DFT results

According to r²SCAN+D3(BJ), a V(Hf)⁰ center (site 3 of 4) in Hf₂Se₃Te (#156) (36-atom cell, chemical potentials of the pure elements) (remark: doubtful) has a defect formation energy of 4.89 eV. According to HSE12s, a slab cut parallel to the (101̄0) plane of Mg₃Y₃Ir₂Au (approximately 13 Å thick, indexed in the ordered unit cell, with La on the outermost Y sites) has a work function Φ of 2.43 eV. At the HSE06 level, Au₂CuGa₂ (#42) shows a calculated electronic band gap of 0.00 eV. At the PBEsol level, a Br(Se) center in Sc₂CuSe₄ (#141) (1-in-16 replacement) shows a substitution energy E_sub of -1.08 eV. At the LDA level, a Mg(Sb) center (5-fold site) in a sheet of InSb₂S₄F (1-in-8 replacement) (remark: doubtful) shows a net spin magnetic moment per cell of 0.266 μB and a largest atomic spin magnetic moment of 0.035 μB. At the SOGGA level, the (101̄1) face of ZnIr₂Sn₂ (#164) (d_slab = 12.4 Å) shows a density of states within about 0.2 eV of the Fermi energy of 0.439 states/eV per atom. According to EAM (force field), the (100) face of FePt₄Pd₄ (#139) (d_slab = 8.2 Å) has a specific surface energy of 2.34 J/m^2. According to PBEsol, rubidium manganese bromide (#194) (remark: not the ground state) has a single-crystal elastic constant C11 of 29.15 GPa, a single-crystal elastic constant C12 of 10.60 GPa, a single-crystal elastic constant C13 of 6.32 GPa, a single-crystal elastic constant C33 of 38.28 GPa, a single-crystal elastic constant C44 of -1.62 GPa and a largest atomic spin magnetic moment of 4.451 μB. In the lab, RbMnBr3 (P63/mmc) shows an ordered moment of 3.6 μB (CsNiCl3 type, for Mn, extrapolated to 0 K, neutron diffraction). According to PBEsol, the (001) face of Ca₃TaN₃ (#63) (d_slab = 12.7 Å) has an E_vac − E_VBM of 3.21 eV. According to HSE06, a V(Sb)⁰ center (next to 10 Zr) in Zr₁₀MnSb₅ (#5) (calculated in a cell of 32 atoms) has a density of states within about 0.4 eV of the Fermi energy of 0.622 states/eV per atom, a spin polarization near EF of 1.78 %, a net spin magnetic moment per cell of 5.979 μB and a largest atomic spin magnetic moment of 4.157 μB. At the optB88-vdW level, Sn₂Se₃Te (#6) shows a density of states within about 0.2 eV of the Fermi energy of 0.099 states/eV per atom. According to HSE06, the (112̄0) face of MgZn₄S₄Te (#160) (d_slab = 5.9 Å) has an E_vac − E_VBM of 6.14 eV.